O7SeTe2 (Pmn21) | r2SCAN+D3(BJ) | length of lattice vector a: 8.608 Å | b: 7.378 Å | lattice parameter c: 4.792 Å | volumetric mass density: 4.869 g cm⁻³ | nearest-neighbor distance averaged over all atoms: 1.775 Å | mean layer spacing: 7.378 Å [measured: density = 4.85 g/cm³ (X-ray diffraction)]